Relaxed structures from a DFT study of SiH3SiH2 adsorbed on Si-terminated TaSi2(10-12) precovered with 17.7 Ta per nm²

They can include metastable forms and reference structures, such as a clean host or a free molecule. Learned potentials proposed many of the starting structures, and made any amorphous part.

A slab (H5Si62Ta54), relaxed in rev-vdW-DF2 with the first 45 atoms held:
121
Lattice="14.3049 0 0 -4.6427 10.6756 0 0 0 27.5" pbc="T T F"
Si 10.787 1.638 6
Si 6.519 2.264 6.038
Si -0.298 5.197 6
Si 9.74 5.822 6.038
Si 2.923 8.755 6
Si -1.344 9.381 6.038
Si 13.721 0.529 6.488
Si 2.636 4.087 6.488
Si 5.857 7.646 6.488
Ta 8.317 0.564 6.88
Si 4.068 1.101 6.86
Ta 11.538 4.123 6.88
Si 7.289 4.66 6.86
Ta 0.454 7.681 6.88
Si 10.509 8.218 6.86
Ta 0.257 3.004 7.31
Ta 3.478 6.563 7.31
Ta 6.698 10.121 7.31
Ta 1.67 0.107 7.74
Ta 4.891 3.665 7.74
Ta 8.112 7.224 7.74
Si 9.069 3.049 7.759
Si -2.015 6.607 7.759
Si 1.205 10.166 7.759
Si 12.182 1.921 8.132
Si 1.098 5.48 8.132
Si 4.319 9.038 8.132
Si 6.761 2.045 8.581
Si 2.493 2.671 8.62
Si 9.981 5.604 8.581
Si 5.714 6.229 8.62
Si -1.103 9.162 8.581
Si 8.935 9.788 8.62
Si 9.695 0.936 9.069
Si -1.389 4.494 9.069
Si 1.831 8.053 9.069
Si 0.042 1.508 9.442
Si 3.263 5.067 9.442
Si 6.483 8.625 9.442
Ta 4.291 0.971 9.461
Ta 7.512 4.53 9.461
Ta 10.733 8.088 9.461
Ta 10.536 3.411 9.891
Ta -0.548 6.97 9.891
Ta 2.672 10.528 9.891
Ta 11.953 0.493 10.347
Ta 0.863 4.043 10.348
Ta 4.087 7.616 10.304
Si 5.026 3.439 10.36
Si 8.26 7.002 10.353
Si -2.833 10.563 10.363
Si 8.159 2.326 10.716
Si 11.36 5.885 10.711
Si 0.3 9.455 10.687
Si 1.727 6.579 11.138
Si 2.736 2.436 11.221
Si 12.793 3.003 11.228
Si 5.951 5.991 11.173
Si 9.185 9.554 11.192
Si 4.919 10.168 11.177
Si 5.681 1.301 11.645
Si 8.9 4.852 11.641
Si -2.174 8.384 11.615
Si 10.297 1.929 12.035
Si -0.823 5.514 12.028
Ta 6.702 8.47 12.047
Si 2.444 9.049 11.975
Ta 3.501 4.913 12.119
Ta 0.322 1.367 12.183
Ta 3.368 0.171 12.422
Ta 6.562 3.767 12.41
Ta 9.75 7.317 12.454
Ta 0.135 7.936 12.74
Ta 7.949 0.836 12.819
Ta 11.168 4.434 12.829
Si 4.216 7.431 12.891
Si 12.028 0.214 13.002
Si 1.039 4.002 12.959
Si 6.761 6.253 13.523
Si 10.068 9.711 13.515
Si 3.327 2.673 13.698
Si 12.792 2.792 13.847
Si 2.013 6.568 13.79
Si 5.134 10.014 13.844
Ta -2.077 8.315 14.238
Ta 5.555 1.371 14.293
Ta 8.819 4.917 14.306
Ta 2.593 9.137 14.508
Ta 10.394 1.851 14.595
Si 7.658 2.74 14.605
Ta -0.702 5.384 14.562
Si -0.071 9.775 14.586
Si 10.861 6.32 14.706
Ta 5.149 4.357 14.794
Ta 8.189 8.101 14.841
Ta 2.094 0.485 14.878
Ta 13.337 0.594 15.15
Ta 5.401 7.857 15.123
Ta 0.616 2.791 15.18
Ta 2.391 4.648 15.265
Ta 0.552 7.586 15.844
Ta 8.264 0.601 15.942
Ta 11.473 4.1 15.906
Ta 6.542 10.076 16.118
Ta 7.025 5.714 16.245
Ta 10.406 8.938 16.163
Ta 3.767 2.184 16.305
Ta 3.155 7.033 16.283
Ta 8.974 3.359 16.731
Ta 1.164 10.476 16.734
Ta -1.994 6.686 16.848
Ta 6.327 2.626 16.876
Ta 9.547 6.135 16.924
Ta -1.404 9.583 16.983
Si -0.038 7.713 18.326
H -1.222 6.489 18.613
H -2.194 10.32 18.685
Si -1.2 9.487 19.607
H 0.631 7.428 19.651
H -0.377 10.439 20.413
H -2.122 8.784 20.552

A slab (H5Si62Ta54), relaxed in rev-vdW-DF2 with the first 45 atoms held:
121
Lattice="14.3049 0 0 -4.6427 10.6756 0 0 0 27.5" pbc="T T F"
Si 10.787 1.638 6
Si 6.519 2.264 6.038
Si -0.298 5.197 6
Si 9.74 5.822 6.038
Si 2.923 8.755 6
Si -1.344 9.381 6.038
Si 13.721 0.529 6.488
Si 2.636 4.087 6.488
Si 5.857 7.646 6.488
Ta 8.317 0.564 6.88
Si 4.068 1.101 6.86
Ta 11.538 4.123 6.88
Si 7.289 4.66 6.86
Ta 0.454 7.681 6.88
Si 10.509 8.218 6.86
Ta 0.257 3.004 7.31
Ta 3.478 6.563 7.31
Ta 6.698 10.121 7.31
Ta 1.67 0.107 7.74
Ta 4.891 3.665 7.74
Ta 8.112 7.224 7.74
Si 9.069 3.049 7.759
Si -2.015 6.607 7.759
Si 1.205 10.166 7.759
Si 12.182 1.921 8.132
Si 1.098 5.48 8.132
Si 4.319 9.038 8.132
Si 6.761 2.045 8.581
Si 2.493 2.671 8.62
Si 9.981 5.604 8.581
Si 5.714 6.229 8.62
Si -1.103 9.162 8.581
Si 8.935 9.788 8.62
Si 9.695 0.936 9.069
Si -1.389 4.494 9.069
Si 1.831 8.053 9.069
Si 0.042 1.508 9.442
Si 3.263 5.067 9.442
Si 6.483 8.625 9.442
Ta 4.291 0.971 9.461
Ta 7.512 4.53 9.461
Ta 10.733 8.088 9.461
Ta 10.536 3.411 9.891
Ta -0.548 6.97 9.891
Ta 2.672 10.528 9.891
Ta 11.949 0.487 10.345
Ta 0.858 4.046 10.337
Si 8.257 7.003 10.346
Ta 4.089 7.621 10.325
Si 5.031 3.443 10.366
Si -2.834 10.562 10.359
Si 8.15 2.332 10.725
Si 11.365 5.888 10.694
Si 0.308 9.452 10.688
Si 1.723 6.594 11.142
Si 2.726 2.434 11.211
Si 12.803 2.989 11.205
Si 5.937 5.984 11.179
Si 9.187 9.553 11.192
Si 4.908 10.168 11.199
Si 8.906 4.845 11.625
Si -2.172 8.391 11.613
Si 5.68 1.315 11.654
Si 10.29 1.936 12.035
Si -0.818 5.517 12.013
Si 2.445 9.059 12.006
Ta 3.48 4.907 12.101
Ta 6.702 8.468 12.052
Ta 0.323 1.357 12.177
Ta 3.369 0.181 12.414
Ta 6.558 3.781 12.43
Ta 9.769 7.307 12.426
Ta 0.118 7.942 12.748
Ta 11.187 4.416 12.793
Ta 7.948 0.883 12.855
Si 1.028 3.993 12.94
Si 12.028 0.224 12.989
Si 4.2 7.374 12.952
Si 6.85 6.258 13.492
Si 10.053 9.697 13.535
Si 3.275 2.698 13.69
Si 12.798 2.781 13.814
Si 1.962 6.564 13.778
Si 5.089 10.009 13.851
Ta -2.1 8.34 14.241
Ta 5.506 1.415 14.301
Ta 8.91 4.877 14.253
Ta -0.678 5.439 14.54
Ta 2.589 9.1 14.541
Ta 10.421 1.822 14.594
Si -0.061 9.777 14.571
Si 7.581 2.84 14.693
Si 10.896 6.306 14.671
Ta 5.006 4.471 14.789
Ta 2.129 0.469 14.87
Ta 8.32 8.017 14.853
Ta 13.347 0.594 15.136
Ta 5.486 7.853 15.112
Ta 0.593 2.765 15.169
Ta 2.274 4.652 15.291
Ta 8.209 0.656 15.914
Ta 11.541 4.101 15.873
Ta 0.533 7.618 15.917
Ta 6.584 10.056 16.037
Ta 3.332 6.843 16.129
Ta 7.063 5.613 16.187
Ta -3.912 9.017 16.23
Ta 3.735 2.186 16.291
Ta -2 6.797 16.73
Ta 1.115 10.578 16.707
Ta 9.087 3.28 16.818
Ta 9.577 6.091 16.911
Ta -1.376 9.528 16.937
Ta 6.259 2.761 16.975
H 10.331 2.684 18.286
Si 7.471 4.536 18.536
H 6.261 3.279 18.829
Si 9.369 3.242 19.435
H 7.365 4.984 19.977
H 8.942 2.073 20.263
H 10.253 4.112 20.266

A slab (H5Si62Ta54), relaxed in rev-vdW-DF2 with the first 45 atoms held:
121
Lattice="14.3049 0 0 -4.6427 10.6756 0 0 0 27.5" pbc="T T F"
Si 10.787 1.638 6
Si 6.519 2.264 6.038
Si -0.298 5.197 6
Si 9.74 5.822 6.038
Si 2.923 8.755 6
Si -1.344 9.381 6.038
Si 13.721 0.529 6.488
Si 2.636 4.087 6.488
Si 5.857 7.646 6.488
Ta 8.317 0.564 6.88
Si 4.068 1.101 6.86
Ta 11.538 4.123 6.88
Si 7.289 4.66 6.86
Ta 0.454 7.681 6.88
Si 10.509 8.218 6.86
Ta 0.257 3.004 7.31
Ta 3.478 6.563 7.31
Ta 6.698 10.121 7.31
Ta 1.67 0.107 7.74
Ta 4.891 3.665 7.74
Ta 8.112 7.224 7.74
Si 9.069 3.049 7.759
Si -2.015 6.607 7.759
Si 1.205 10.166 7.759
Si 12.182 1.921 8.132
Si 1.098 5.48 8.132
Si 4.319 9.038 8.132
Si 6.761 2.045 8.581
Si 2.493 2.671 8.62
Si 9.981 5.604 8.581
Si 5.714 6.229 8.62
Si -1.103 9.162 8.581
Si 8.935 9.788 8.62
Si 9.695 0.936 9.069
Si -1.389 4.494 9.069
Si 1.831 8.053 9.069
Si 0.042 1.508 9.442
Si 3.263 5.067 9.442
Si 6.483 8.625 9.442
Ta 4.291 0.971 9.461
Ta 7.512 4.53 9.461
Ta 10.733 8.088 9.461
Ta 10.536 3.411 9.891
Ta -0.548 6.97 9.891
Ta 2.672 10.528 9.891
Ta 4.076 7.614 10.246
Ta 11.951 0.491 10.368
Si 5.025 3.443 10.373
Ta 0.868 4.052 10.37
Si 8.249 7 10.362
Si -2.837 10.575 10.362
Si 8.172 2.315 10.701
Si 11.381 5.864 10.696
Si 0.258 9.435 10.68
Si 12.799 3.006 11.239
Si 5.952 5.974 11.152
Si 1.723 6.567 11.168
Si 9.184 9.559 11.192
Si 4.933 10.162 11.175
Si 2.755 2.473 11.251
Si 5.673 1.288 11.641
Si 8.914 4.84 11.632
Si -2.147 8.401 11.611
Si 2.345 9.12 11.941
Si -0.81 5.528 12.045
Si 10.293 1.928 12.072
Ta 6.68 8.419 12.128
Ta 0.321 1.378 12.181
Ta 3.548 4.942 12.204
Ta 3.348 0.187 12.425
Ta 6.596 3.717 12.405
Ta 9.828 7.309 12.393
Si 4.099 7.618 12.694
Ta 7.95 0.825 12.798
Ta 11.174 4.423 12.837
Ta 0.136 7.95 12.8
Si 12.001 0.229 13.039
Si 1.071 4.039 13.01
Si 6.641 6.116 13.527
Si 10.027 9.749 13.514
Si 3.296 2.704 13.764
Si 12.813 2.839 13.915
Si 5.008 9.895 13.887
Si 1.994 6.632 13.976
Ta -2.212 8.304 14.219
Ta 5.54 1.287 14.277
Ta 8.755 4.835 14.273
Ta 2.425 9.19 14.464
Ta 10.403 1.772 14.634
Si 7.671 2.622 14.634
Ta -0.748 5.397 14.579
Si 10.781 6.267 14.676
Ta 8.302 7.802 14.657
Si -0.211 9.756 14.66
Ta 5.28 4.158 14.836
Ta 2.075 0.489 14.865
Ta 4.967 7.447 14.976
Ta 13.356 0.711 15.159
Ta 0.703 2.885 15.243
Ta 2.605 4.764 15.408
Ta 11.39 4.103 15.914
Ta 6.654 9.614 15.913
Ta 8.262 0.486 15.983
Ta 0.34 7.563 15.952
Ta 3.785 2.106 16.332
Ta 10.148 9.117 16.26
Ta 6.869 5.756 16.361
Ta 8.887 3.497 16.717
Ta -2.147 6.835 16.737
Ta 2.916 7.576 16.659
Ta 1.157 10.352 16.773
Ta 6.34 2.469 16.949
Ta 9.399 6.344 16.934
Ta -1.566 9.582 16.938
Si 5.472 7.882 17.445
Si 8.229 8.751 17.964
H 6.155 6.525 18.096
H 9.921 9.268 18.127
H 8.42 7.135 18.428
H 4.168 7.773 18.376
H 8.018 9.15 19.398

A slab (Si60Ta54), relaxed in rev-vdW-DF2 with the first 45 atoms held:
114
Lattice="14.3049 0 0 -4.6427 10.6756 0 0 0 27.5" pbc="T T F"
Si 10.787 1.638 6
Si 6.519 2.264 6.038
Si -0.298 5.197 6
Si 9.74 5.822 6.038
Si 2.923 8.755 6
Si -1.344 9.381 6.038
Si 13.721 0.529 6.488
Si 2.636 4.087 6.488
Si 5.857 7.646 6.488
Ta 8.317 0.564 6.88
Si 4.068 1.101 6.86
Ta 11.538 4.123 6.88
Si 7.289 4.66 6.86
Ta 0.454 7.681 6.88
Si 10.509 8.218 6.86
Ta 0.257 3.004 7.31
Ta 3.478 6.563 7.31
Ta 6.698 10.121 7.31
Ta 1.67 0.107 7.74
Ta 4.891 3.665 7.74
Ta 8.112 7.224 7.74
Si 9.069 3.049 7.759
Si -2.015 6.607 7.759
Si 1.205 10.166 7.759
Si 12.182 1.921 8.132
Si 1.098 5.48 8.132
Si 4.319 9.038 8.132
Si 6.761 2.045 8.581
Si 2.493 2.671 8.62
Si 9.981 5.604 8.581
Si 5.714 6.229 8.62
Si -1.103 9.162 8.581
Si 8.935 9.788 8.62
Si 9.695 0.936 9.069
Si -1.389 4.494 9.069
Si 1.831 8.053 9.069
Si 0.042 1.508 9.442
Si 3.263 5.067 9.442
Si 6.483 8.625 9.442
Ta 4.291 0.971 9.461
Ta 7.512 4.53 9.461
Ta 10.733 8.088 9.461
Ta 10.536 3.411 9.891
Ta -0.548 6.97 9.891
Ta 2.672 10.528 9.891
Ta 4.082 7.617 10.276
Ta 11.95 0.482 10.377
Si 5.022 3.443 10.367
Ta 0.866 4.054 10.357
Si 8.248 7.004 10.363
Si -2.839 10.57 10.359
Si 8.165 2.321 10.687
Si 11.387 5.874 10.687
Si 0.265 9.446 10.682
Si 2.744 2.465 11.244
Si 12.813 2.999 11.222
Si 5.957 5.982 11.161
Si 1.72 6.579 11.159
Si 9.19 9.546 11.204
Si 4.926 10.15 11.186
Si 5.65 1.297 11.642
Si 8.922 4.84 11.611
Si -2.158 8.394 11.612
Si -0.807 5.519 12.028
Si 2.371 9.096 11.951
Si 10.279 1.944 12.051
Ta 6.696 8.441 12.135
Ta 0.316 1.358 12.194
Ta 3.523 4.932 12.166
Ta 3.332 0.183 12.433
Ta 6.597 3.738 12.388
Ta 9.819 7.292 12.406
Ta 7.924 0.873 12.787
Ta 11.189 4.408 12.801
Si 4.133 7.555 12.766
Ta 0.125 7.952 12.78
Si 12.046 0.265 13.035
Si 1.076 4.036 12.985
Si 6.732 6.139 13.507
Si 10.068 9.714 13.543
Si 3.257 2.72 13.765
Si 4.907 9.891 13.781
Si 12.839 2.839 13.881
Si 1.97 6.622 13.912
Ta -2.183 8.283 14.238
Ta 5.488 1.327 14.278
Ta 8.836 4.794 14.252
Ta 2.434 9.179 14.486
Ta 10.346 1.832 14.593
Si 7.599 2.683 14.648
Ta -0.707 5.415 14.56
Si -0.195 9.753 14.64
Si 10.864 6.216 14.668
Ta 5.235 4.227 14.792
Ta 8.398 7.734 14.755
Ta 2.12 0.497 14.907
Ta 5.114 7.485 15.032
Ta 13.461 0.718 15.142
Ta 0.719 2.914 15.231
Ta 2.586 4.805 15.409
Ta 6.728 9.797 15.453
Ta 8.217 0.544 15.93
Ta 11.49 4.058 15.919
Ta 0.412 7.572 15.965
Ta 10.292 9.012 16.22
Ta 3.762 2.183 16.348
Ta 7.069 5.578 16.262
Ta 2.963 7.501 16.541
Ta 8.982 3.329 16.736
Ta 1.12 10.462 16.741
Ta -2.066 6.78 16.768
Ta 6.32 2.57 16.941
Ta 9.578 6.086 16.934
Ta -1.529 9.531 16.97
